DFT results

Task: estimate the TASK result for InGa2Al4P7 (space group Imm2).
Answer: calculated maximum bandgap in the neighbourhood of the Fermi energy 2.309 eV and calculated energy separation between the highest filled and lowest empty states 2.309 eV

Q: What does LDA give for Cl substituting for S (site 6 of 7) in MgCd2Zn4S7 (space group Cm) (1 in 14)?
A: The calculated maximum bandgap in the neighbourhood of the Fermi energy is 1.310 eV and the calculated energy separation between the highest filled and lowest empty states is 0.000 eV.

Task: estimate the HSE06 result for As_P in Mg3Pb3P2TeO14 (space group P321) (substituted fraction x = 1/4).
Answer: calculated maximum bandgap in the neighbourhood of the Fermi energy 4.727 eV and calculated energy separation between the highest filled and lowest empty states 4.727 eV
In the lab, undoped Mg3Pb3P2TeO14 (trigonal, P321) shows a band gap of 4.96 eV.

Q: What does r²SCAN0 give for a neutral P-on-Al antisite (site 2 of 6) in Al3NP2 (space group P3m1) (36-atom cell)?
A: The calculated maximum bandgap in the neighbourhood of the Fermi energy is 1.541 eV and the calculated energy separation between the highest filled and lowest empty states is 1.541 eV.

Task: estimate the HSE06 result for neutral Va_Sc in ScNbPt2Sn2 (space group Pmn21) (cell size N_atoms = 24).
Answer: calculated maximum bandgap in the neighbourhood of the Fermi energy 0.400 eV and calculated energy separation between the highest filled and lowest empty states 0.000 eV

Q: What does DSH give for RbKCaH4 (space group I4mm)?
A: The calculated maximum bandgap in the neighbourhood of the Fermi energy is 6.133 eV and the calculated energy separation between the highest filled and lowest empty states is 6.133 eV.

Task: estimate the HSE06 result for Cu_Be in BeZn2S3 (space group Imm2) (substituted fraction x = 1/5).
Answer: calculated maximum bandgap in the neighbourhood of the Fermi energy 2.731 eV, calculated energy separation between the highest filled and lowest empty states 0.994 eV, net μ_spin per cell 1 μB and largest local magnetic moment (spin contribution) 0.528 μB

Task: estimate the HSE06 result for As_N in P4N3Cl11 (space group R3) (substituted fraction x = 1/6).
Answer: calculated maximum bandgap in the neighbourhood of the Fermi energy 3.329 eV and calculated energy separation between the highest filled and lowest empty states 3.329 eV